Simulation summary

Compound; Space group; System; Theory; Remark; Result
NbAu2; P6/mmm, #191; point defect Pt_{Au}, 5.56% Pt; GAM; -; DOS within ~0.4 eV of E_F 0.364 states/eV per atom
Zr2Cu2P3; P-1, #2; point defect v_{Cu}^0 (6-fold site), 28-atom cell; r2SCAN+SOC; -; DOS within ~0.4 eV of E_F 0.333 states/eV per atom
TaIrSi; Pnma, #62; point defect Mo_{Ta}, 1 in 8; LDA; -; DOS within ~0.4 eV of E_F 0.382 states/eV per atom
Sr3Ta2TiO9; P-3m1, #164; point defect N_{O} (next to 2 Ta), 11.1% N; HSE06; -; DOS within ~0.4 eV of E_F 0.158 states/eV per atom
Zr3CuAl3Si2; P31m, #157; point defect Pb_{Al}, 1 in 9; r2SCAN; -; DOS within ~0.4 eV of E_F 0.386 states/eV per atom
Y5Pt2Ag; I4/mcm, #140; -; r2SCAN+SOC; -; DOS within ~0.4 eV of E_F 0.946 states/eV per atom
Ti2Pd9Ge; P4/mmm, #123; point defect Ge_{Ti}^0, 48-atom cell; r2SCAN; -; DOS within ~0.4 eV of E_F 0.335 states/eV per atom
LaZr2Ga2; I4/mmm, #139; point defect Ga_{La}^0, 25-atom cell; HSE06; -; DOS within ~0.4 eV of E_F 0.867 states/eV per atom
TaRuNi4; F-43m, #216; point defect Co_{Ru}, 1 in 4; OFR2; -; "DOS within ~0.4 eV of E_F 1.122 states/eV per atom; spin polarisation in the vicinity of the Fermi level -12.23 %; total magnetic moment per cell 5.795 μ_B; largest on-site spin moment 1.650 μ_B"
La4SbAs2Te; P2/m, #10; -; r2SCAN; -; DOS within ~0.4 eV of E_F 0.310 states/eV per atom
Zr3Ta2AlC2; P3m1, #156; point defect Cd_{Al}, 1 in 4; r2SCAN+SOC; -; DOS within ~0.4 eV of E_F 0.602 states/eV per atom
TiNbRu2; P4/mmm; V substituting for Nb, 1 in 8; PBEsol; doubtful: the cells may differ in a second way, such as a distortion that only some of them made, so their differences needn't come from the stated change; DOS within ~0.4 eV of E_F 0.793 states/eV per atom
Y5Ir3; P6_3/mcm, #193; point defect Ta_{Y} (14-fold site), 1 in 20; r2SCAN+SOC; -; DOS within ~0.4 eV of E_F 0.710 states/eV per atom
Hf9Zr3N5F; Cm, #8; middle pair; optB88-vdW; -; DOS within ~0.4 eV of E_F 0.610 states/eV per atom
A15 V3Ni; -; point defect Ti_{Ni}, 1 in 8; LDA; -; DOS within ~0.4 eV of E_F 1.272 states/eV per atom
NiCuAl3; P3m1, #156; point defect Cu_{Ni}^0, 30-atom cell; HSE06; -; DOS within ~0.4 eV of E_F 0.159 states/eV per atom
TaVB3; Cmcm; neutral B-on-V antisite, 50-atom cell; MS-PBEl; -; DOS within ~0.4 eV of E_F 0.301 states/eV per atom
GdRu3B2; P6/mmm, #191; point defect v_{B}^0, 36-atom cell; HSE06; -; "DOS within ~0.4 eV of E_F 0.432 states/eV per atom; spin polarisation in the vicinity of the Fermi level 31.90 %; total magnetic moment per cell 36.37 μ_B; largest on-site spin moment 7.238 μ_B"
Mn5Si3-type Zr5Si3; -; point defect Mo_{Zr} (8-fold site), 1 in 20; AM05; -; DOS within ~0.4 eV of E_F 0.557 states/eV per atom
HfTiRh6; P4/mmm, #123; point defect Rh_{Ti}^0, 32-atom cell; HSE06; -; DOS within ~0.4 eV of E_F 0.589 states/eV per atom
Nb3Ru; Pm-3n, #223; point defect Ta_{Nb}, 1 in 24; TM; -; DOS within ~0.4 eV of E_F 0.745 states/eV per atom
AgCu19; P-1, #2; -; r2SCAN+SOC; -; DOS within ~0.4 eV of E_F 0.282 states/eV per atom
LaRhPdGa2; P4/nmm; -; mBEEF; -; DOS within ~0.4 eV of E_F 0.511 states/eV per atom
4Hc-tantalum(IV) selenide; -; point defect I_{Se} (site 2 of 4), 1 in 24; rVV10; -; DOS within ~0.4 eV of E_F 0.675 states/eV per atom